Computed values

Task: estimate the mTASK result for Mn substituting for Fe (4-fold site) in CuFe4NiO8 (C2/m) (25% Mn).
Answer: theoretical HOMO-LUMO gap 0.000 eV

Q: What does DFT-r2SCAN give for a (010)-oriented Cd5HgO6 surface (C2/m, monoclinic) (thickness t = 15.0 Å)?
A: The work function is 4.8 eV.

Task: estimate the r²SCAN+rVV10 result for Fe(Ru) in La5Ru3Al2 (I2_13, cubic) (1 out of 12) (remark: doubtful: it includes the strain energy of another functional's geometry).
Answer: substitution energy E_sub 1.6 eV

Task: estimate the DFT (LDA) result for α-TeO2 (P4_12_12, tetragonal).
Answer: theoretical widest gap in the density of states around E_F 2.818 eV and theoretical HOMO-LUMO gap 2.818 eV
Experiment gives TeO2 (P41212) an optical gap of 3.75 eV (α).

Q: What does DFT-r2SCAN give for a (010)-oriented Sc6SeS5 surface (C2/m, monoclinic) (thickness t = 16.5 Å)?
A: The D(E) averaged from about 0.2 eV below to about 0.2 eV above E_F is 0.389 states/eV per atom.

Task: estimate the HSEsol result for a (110)-oriented NbPd3Zn2 surface (P4/mmm, tetragonal) (thickness t = 4.0 Å).
Answer: D(E) averaged from about 0.2 eV below to about 0.2 eV above E_F 0.522 states/eV per atom

Q: What does SevenNet-0 (machine-learned potential) give for a neutral Te vacancy in La3Te4 (I-43d) (28-atom cell, Te-rich)?
A: The ΔE_f is 2.4 eV.

Task: estimate the MACE-MPA-0 (machine-learned potential) result for a (100)-oriented TbNi2B2C surface (I4/mmm, tetragonal) (thickness t = 5.2 Å).
Answer: surface energy γ 2.0 J/m2